[GGA-PBEsol] chalcopyrite CuInSe2, ε_biax = +2.4% in the (110) plane, all other strains zero: energy relative to the unstrained cell = 11.82 meV/atom, mean in-plane stress, positive in tension = 3.114 GPa
[GGA-PBEsol] ceria (CeO2) [Fm-3m], -4.5% biaxial strain in the (110) plane, other dimensions held: energy relative to the unstrained cell = 82.10 meV/atom, mean in-plane stress, positive in tension = -24.84 GPa
[SCAN+rVV10] TlGaSSe [C2/m], uniaxially strained by +3% along [100], zero transverse strain: energy relative to the unstrained cell = 5.661 meV/atom, uniaxial stress, positive in tension = 2.458 GPa
[SevenNet-0+D3(BJ) (machine-learned potential)] monoclinic Y2O3 [C2/m], +1.5% uniaxial strain along [100]: energy relative to the unstrained cell = 1.072 meV/atom, uniaxial stress, positive in tension = 1.656 GPa
[vdW-DF3-opt1] Sn4TiS4Se6 [P3m1], under biaxial strain of +0.75% in the (0001) plane: energy relative to the unstrained cell = 0.981 meV/atom, mean in-plane stress, positive in tension = 0.942 GPa
[r²SCAN] Mn3Rh [Pm-3m], ε_biax = +2.25% in the (001) plane, all other strains zero (remark: doubtful): energy relative to the unstrained cell = -185.8 meV/atom, mean in-plane stress, positive in tension = -29.32 GPa
[GGA-PBEsol] InGaAl2N4 [R-3m], [0001] axis strained uniaxially by -3%: energy relative to the unstrained cell = 13.93 meV/atom, uniaxial stress, positive in tension = -15.24 GPa
[rVV10] CuAu-ordered In0.5Ga0.5P [P-4m2], [001] axis strained uniaxially by -1%: energy relative to the unstrained cell = 0.526 meV/atom, uniaxial stress, positive in tension = -0.679 GPa